Calculated properties

crystal & space group & case & experimental value & functional & remark & result \\
\hline
TiWN & Cm & - & - & r2SCAN & - & enthalpy of formation -0.9 eV per atom \\
PbTiO$_{3}$ (lead titanate) & R3m, no. 160 & -2% uniaxial strain along [0001] & - & GW (G0W0 from PBE) & - & calculated minimum direct energy gap 3.575 eV \\
GdB$_{6}$ (gadolinium hexaboride) & Pm-3m, no. 221 & at 2.5 GPa & - & PBEsol & doubtful & mean density of states in a window of roughly ±0.2 eV centred on E$_{F}$ 0.244 states/eV per atom; spin polarization near E$_{F}$ -63.87 % \\
Sc2In2AlN5 & C2/m & - & - & r2SCAN & - & m$_{e}$* 0.55 mₑ \\
NbAg intermetallic & Cmmm, no. 65 & - & - & PBE & - & mean density of states in a window of roughly ±0.2 eV centred on E$_{F}$ 0.758 states/eV per atom; Fermi velocity averaged over the Fermi surface 5.424 10⁵ m/s; G$_{Hill}$ 41.82 GPa; VRH Young's modulus 113.8 GPa \\
RbCdCl$_{3}$ (rubidium cadmium chloride) & P6$_{3}$mc, no. 186 & - & - & LDA & - & m$_{e}$* 0.35 mₑ \\
calcium zirconium tin oxide (Ca$_{2}$ZrSnO$_{6}$) & P4/mmm, no. 123 & - & - & PBE & - & m$_{e}$* 0.33 mₑ \\
body-centered cubic aluminum & - & - & - & PBE & - & mean density of states in a window of roughly ±0.2 eV centred on E$_{F}$ 0.408 states/eV per atom; Fermi velocity averaged over the Fermi surface 16.29 10⁵ m/s \\
GaBP$_{2}$ & P-4m2, no. 115 & -3% biaxial strain in the (001) plane & - & B3LYP & - & calculated minimum direct energy gap 2.176 eV \\
ZnGeAs$_{2}$ (zinc germanium arsenide) & R3m, no. 160 & - & ZnGeAs2 (chalcopyrite, I-42d): density 5.325 g/cm³ (298 K, X-ray) & PBE & - & mass density 5.032 g/cm3; mean nearest-neighbour distance 2.459 Å; unit cell dimension a 4.078 Å; c 19.79 Å; min. NN distance for Zn 2.419 Å \\
ordered Hg$_{0.5}$Zn$_{0.5}$S & Cm, no. 8 & -3% uniaxial strain along [010] & - & LDA & - & volume 21 A^3/atom \\
TiW$_{5}$ intermetallic & Cmmm, no. 65 & at 3 GPa & - & PET-MAD-S 1.6 (machine-learned potential) & - & volume 16 A^3/atom \\
molybdenum rhenium sulfide (MoReS$_{4}$) & P-6m2, no. 187 & - & - & PBE & - & mean density of states in a window of roughly ±0.2 eV centred on E$_{F}$ 0.502 states/eV per atom; spin polarization near E$_{F}$ 31.65 %; maximum spin magnetic moment on a single atom 0.539 Bohr magnetons \\
KMgCO$_{3}$F & P-6m2, no. 187 & - & - & r2SCAN & - & volume 12 A^3/atom \\
lithium titanium cobalt carbide (LiTiCo$_{6}$C$_{2}$) & P4/mmm, no. 123 & - & - & PBEsol & - & volume 10 A^3/atom \\
CuAlAsCl & R3m, no. 160 & +1.2% biaxial strain in the (0001) plane & - & PBEsol & - & m$_{e}$* 0.19 mₑ \\